HSEsol run on SnAuSc (P6₃mc), (101̄0)-oriented surface, 11.8 Å slab finished: work function φ = 4.7 eV
HSE06 hybrid DFT run on CoVGe (Pnma), (100)-oriented surface, 6.0 Å slab finished: work function φ = 3.5 eV
r2SCAN meta-GGA run on Ni₁₀LaSr (Pmmm), aluminum substitutional on nickel (Al(Ni)) (site 3 of 5), on 1 of 20 sublattice sites finished: density of states N(E) averaged over approximately EF ± 0.4 eV = 0.887 states/eV per atom, spin polarization P close to the Fermi level = -52.11 %, total spin magnetic moment of the cell = 6.674 Bohr magnetons, largest atomic spin magnetic moment = 0.535 Bohr magnetons
r2SCAN meta-GGA run on Pd4Te (P-421c), (110) surface, 7.6 Å film finished: work function φ = 4.5 eV
DFT (PBEsol) run on beta-cristobalite silica (I4̄2d), iron substitutional on silicon (Fe(Si)), on 1 of 8 sublattice sites finished: total spin magnetic moment of the cell = 4 Bohr magnetons, largest atomic spin magnetic moment = 2.871 Bohr magnetons
DFT (PBEsol) run on Be5Zn5S8Te2 (Cm), neutral Te interstitial, 40-atom cell, from the pure elements finished: defect formation enthalpy ΔHf = 4.1 eV
B3LYP run on GaRuF₆ (R3̄), neutral gallium-on-ruthenium antisite (Ga(Ru)), simulation box of 32 atoms finished: calculated HOMO-LUMO gap = 2.869 eV, total spin magnetic moment of the cell = 3 Bohr magnetons, largest atomic spin magnetic moment = 0.737 Bohr magnetons
GAM run on Al₂RhRu₂Nb (P4mm) (remark: doubtful: it includes the strain energy of another functional's geometry) finished: formation energy = -0.7 eV atom⁻¹
MACE-MPA-0 (machine-learned potential) run on Ba2TbNbO6 (I4/m), (100) surface, 11.9 Å film finished: γ_surf = 0.9 J m-2
PBEsol+DMFT run on NbRh (P4/mmm) finished: largest lasting magnetic moment of any d shell in the paramagnetic regime = 0.126 Bohr magnetons, highest instantaneous on-site magnetic moment of the d electrons = 1.728 Bohr magnetons, mass enhancement m*/m = 1.125
DFT (PBEsol) run on Mg3Pd4Sb (R-3m), neutral Sb vacancy, 32-atom cell, from the pure elements finished: defect formation enthalpy ΔHf = 2.5 eV
PBEsol+DMFT run on rock-salt chromium nitride (Fm3̄m), tantalum substitutional on chromium (Ta(Cr)), on 1 of 16 sublattice sites (remark: not the ground state) finished: largest lasting magnetic moment of any d shell in the paramagnetic regime = 2.638 Bohr magnetons, highest instantaneous on-site magnetic moment of the d electrons = 2.913 Bohr magnetons
r2SCAN+rVV10 run on FeSi (Pm-3m), Zn substituting for Si, 1 in 16 finished: substitutional energy = 0.6 eV
rVV10 run on Mo₂Nb₂S₅Se₃ (P1), antimony substitutional on selenium (Sb(Se)) (site 1 of 3), on 1 of 6 sublattice sites finished: substitutional energy = 1.6 eV
HSE03 run on Ta₂CN (Cmc2₁), (110)-oriented surface, 4.1 Å slab (remark: doubtful: it includes the strain energy of another functional's geometry) finished: γ_surf = 2.8 J m-2
DFT (PBEsol) run on Hf3Co2Au3 (P-62m), (10-10) surface, 12.0 Å film finished: γ_surf = 2.5 J m-2